## Ga7InSe6Te2 (P3m1), under an applied pressure of 4 GPa
PET-OMAD-S+D3(BJ) (machine-learned potential) results
V/N: 22.6 Å³/atom

## C6H6N2O2 (Pna21), under an applied pressure of 4 GPa
HSE06+D3 results
remark: without LO-TO splitting
highest phonon wavenumber at q = 0 (without LO–TO splitting): 3486 1/cm

## rutile-type ruthenium oxide, +4.5% [110]/[001] shear strain
DFT (LDA) results
DOS near EF (about ±0.2 eV): 0.611 states/eV per atom
elastic strain energy: 7.500 meV/atom
τ: 5.301 GPa

## MoNb12W3 (I4/mmm), ε_biax = +1% in the (001) plane
N12 results
DOS near EF (about ±0.4 eV): 1.156 states/eV per atom